Compound, Symmetry, Functional, Remark, Calculated band gap [eV]
tetragonal NaAcS2, "I4_1/amd, no. 141", HSE, -, 3.67
orthorhombic ScReAl, "Imma, no. 74", r²SCAN, -, 0.00
ErBiCl6, C2, HSE, 4f levels left out, 5.05
monoclinic Al2Ge2O7, "C2/c, no. 15", r²SCAN0, -, 7.04